Calculated properties

orthorhombic NaLaTi2O6 (#65)
functional: r²SCAN
formation energy from the elements: -3.32 eV per atom

tetragonal Pd2NiSi6 (#139)
functional: PET-OMat-S (machine-learned potential)
formation energy from the elements: -0.25 eV per atom

rhombohedral Cs4CdAsP (#160)
functional: r²SCAN+D3(BJ)
formation energy from the elements: -0.51 eV per atom

SnGe3 (R3m)
functional: revPBE
remark: doubtful: it includes the strain energy of another functional's geometry
formation energy from the elements: 0.06 eV per atom